DFT results

We ran r²SCAN on Zn2HgBeS4 [R3m] and found that its electron effective mass is 0.20 m_0.

We ran r²SCAN on Mg5B3O9F [Cm] and found that its electron effective mass is 0.47 m_0.

We ran GGA-PBEsol on ZnCdMg2Te4 [I-42m] (-2% biaxial strain in the (001) plane) and found that its electron effective mass is 0.13 m_0.

We ran HSE on YSb2O4Cl [P4/mmm] and found that its electron effective mass is 0.28 m_0.